Calculated properties

We ran r²SCAN+rVV10 on SiO(SO3) (Pnma) and found that its magnetic moment per atom is 0.00 μB/atom.